Simulation summary

r²SCAN+rVV10 on r²SCAN geometries run on Al (space group Fm-3m), cleavage through a sheet of W on Al sites in the (111) plane, 3.63 W per nm² or 1 per 4 primitive cells of the plane, neutral cell, cut between atomic planes 2.30 Å apart (remark: the same calculation in r2SCAN missed its lab check) finished: relaxed ΔW_sep per W atom (bulk-to-surface E_seg, negative if embrittling) = 0.61 eV, relative shift of the relaxed separation work from the pure-crystal value = 16.0 %